1. Cl on O's site in amorphous InGaZnO4 (cooled at 3 K/ps), at an O site originally bonded to Ga at 1.88 Å, Zn at 2.02 Å, Zn at 2.10 Å, In at 2.29 Å: HISS (remark: a learned potential made the glass; not checked against measurements; one site in one model; includes a lasting rearrangement of the glass) energy change on filling the oxygen vacancy from ½Cl₂ (charge 0 before and +1 after, Fermi level at the conduction band edge, negative if favourable) -2.23 eV, energy change on filling the oxygen vacancy from ½Cl₂ (charge +2 before and +1 after, Fermi level at the conduction band edge, negative if favourable) -2.43 eV
2. a-InGaZnO (In:Ga:Zn = 1:3:2) with one O atom replaced by Cl, at an O site originally bonded to Ga at 1.85 Å, In at 2.09 Å, In at 2.09 Å: HSE06 (relaxed in HSE06) (remark: a learned potential made the glass; not checked against measurements; one site in one model) energy change on filling the oxygen vacancy from ½Cl₂ (charge 0 before and +1 after, Fermi level at the conduction band edge, negative if favourable) -0.77 eV, energy change on filling the oxygen vacancy from ½Cl₂ (charge +2 before and +1 after, Fermi level at the conduction band edge, negative if favourable) -1.02 eV
3. substitutional Cl on the O site in amorphous In-Zn-O (In:Zn = 2:1), at an O site originally bonded to In at 2.07 Å, In at 2.15 Å, In at 2.23 Å, In at 2.52 Å: DD-PBE0 (remark: a learned potential made the glass; not checked against measurements; one site in one model; includes a lasting rearrangement of the glass) energy change on filling the oxygen vacancy from ½Cl₂ (charge 0 before and +1 after, Fermi level at the conduction band edge, negative if favourable) -1.48 eV, energy change on filling the oxygen vacancy from ½Cl₂ (charge +2 before and +1 after, Fermi level at the conduction band edge, negative if favourable) -2.33 eV
4. a-InGaZnO (In:Ga:Zn = 3:2:1) with one O atom replaced by N, at an O site originally bonded to Ga at 2.00 Å, In at 2.15 Å, In at 2.17 Å, In at 2.23 Å: HSE06 (remark: a learned potential made the glass; not checked against measurements, and a related check on crystals missed; one site in one model) energy change on filling the oxygen vacancy from ½N₂ (charge 0 before and -1 after, Fermi level at the conduction band edge, negative if favourable) 0.64 eV, energy change on filling the oxygen vacancy from ½N₂ (charge +2 before and -1 after, Fermi level at the conduction band edge, negative if favourable) 1.29 eV
5. a-InGaZnO (In:Ga:Zn = 1:4:1) with one O atom replaced by F, at an O site originally bonded to Ga at 1.80 Å, Ga at 1.81 Å, Ga at 2.03 Å: HSE06 (relaxed in HSE06) (remark: a learned potential made the glass; not checked against measurements; one site in one model) energy change on filling the oxygen vacancy from ½F₂ (charge 0 before and +1 after, Fermi level at the conduction band edge, negative if favourable) -3.48 eV, energy change on filling the oxygen vacancy from ½F₂ (charge +2 before and +1 after, Fermi level at the conduction band edge, negative if favourable) -5.84 eV
6. a-InGaZnO (In:Ga:Zn = 4:2:3) with one O atom replaced by F, at an O site originally bonded to Zn at 2.08 Å, In at 2.11 Å, In at 2.18 Å, In at 2.21 Å: DD-PBE0 (remark: a learned potential made the glass; not checked against measurements; one site in one model) energy change on filling the oxygen vacancy from ½F₂ (charge 0 before and +1 after, Fermi level at the conduction band edge, negative if favourable) -4.45 eV, energy change on filling the oxygen vacancy from ½F₂ (charge +2 before and +1 after, Fermi level at the conduction band edge, negative if favourable) -4.99 eV
7. substitutional F on the O site in amorphous In-Zn-O (In:Zn = 1:2), at an O site originally bonded to Zn at 1.99 Å, In at 2.17 Å, In at 2.19 Å, In at 2.35 Å: HISS (remark: a learned potential made the glass; not checked against measurements; one site in one model) energy change on filling the oxygen vacancy from ½F₂ (charge 0 before and +1 after, Fermi level at the conduction band edge, negative if favourable) -5.48 eV, energy change on filling the oxygen vacancy from ½F₂ (charge +2 before and +1 after, Fermi level at the conduction band edge, negative if favourable) -5.01 eV
8. N on O's site in amorphous In-Ga oxide (In:Ga = 1:2), at an O site originally bonded to Ga at 1.94 Å, Ga at 1.97 Å, In at 2.19 Å: HSE06 (remark: a learned potential made the glass; not checked against measurements, and a related check on crystals missed; one site in one model) energy change on filling the oxygen vacancy from ½N₂ (charge 0 before and -1 after, Fermi level at the conduction band edge, negative if favourable) 0.22 eV, energy change on filling the oxygen vacancy from ½N₂ (charge +2 before and -1 after, Fermi level at the conduction band edge, negative if favourable) 0.95 eV
9. substitutional nitrogen impurity (N_O) in amorphous Ga₂O₃, at an O site originally bonded to Ga at 1.85 Å, Ga at 1.85 Å, Ga at 1.96 Å: r2SCAN (remark: a learned potential made the glass; not checked against measurements, and a related check on crystals missed; one site in one model) energy change on filling the oxygen vacancy from ½N₂ (charge 0 before and -1 after, Fermi level at the conduction band edge, negative if favourable) 0.23 eV, energy change on filling the oxygen vacancy from ½N₂ (charge +2 before and -1 after, Fermi level at the conduction band edge, negative if favourable) -0.54 eV
10. substitutional N on the O site in amorphous In-Zn-O (In:Zn = 1:3), at an O site originally bonded to Zn at 1.98 Å, Zn at 2.03 Å, Zn at 2.04 Å, In at 2.06 Å: r2SCAN (remark: a learned potential made the glass; not checked against measurements, and a related check on crystals missed; one site in one model) energy change on filling the oxygen vacancy from ½N₂ (charge 0 before and -1 after, Fermi level at the conduction band edge, negative if favourable) 1.18 eV, energy change on filling the oxygen vacancy from ½N₂ (charge +2 before and -1 after, Fermi level at the conduction band edge, negative if favourable) 2.22 eV
11. substitutional F on the O site in amorphous In-Zn-O (In:Zn = 1:1), at an O site originally bonded to Zn at 1.86 Å, Zn at 1.88 Å, In at 2.07 Å: HSE06 (relaxed in HSE06) (remark: a learned potential made the glass; not checked against measurements; one site in one model) energy change on filling the oxygen vacancy from ½F₂ (charge 0 before and +1 after, Fermi level at the conduction band edge, negative if favourable) -3.99 eV, energy change on filling the oxygen vacancy from ½F₂ (charge +2 before and +1 after, Fermi level at the conduction band edge, negative if favourable) -4.90 eV